DFT results

Pt by revPBE => spin contribution to the Pt magnetic moment 0.00 Bohr magnetons